half-Heusler HfIrSb, temperature: 300, carriers: electrons, doping: 19 | r²SCAN | μe (AMSET, 300 K, second-best axis) 341 cm²/Vs | fraction of electron scattering due to polar phonons in the pure crystal at 300 K 97 % | electron POP scattering rate at 300 K (undoped crystal) 18.8 per ps | electron mobility at n = 10¹⁹ cm⁻³ and 300 K (AMSET) 315 cm²/Vs | AMSET n-type conductivity at 300 K for n = 10¹⁹ cm⁻³ 505 S/cm | maximum n-type thermoelectric figure of merit at 300 K for an assumed κL 0.23
OsIrAlB2 (P4/nmm) | r²SCAN | density ρ 12.96 g/cm3 | cohesive energy 6.69 eV atom⁻¹ | electronic density of states at the Fermi level N(EF) 0.256 per eV per atom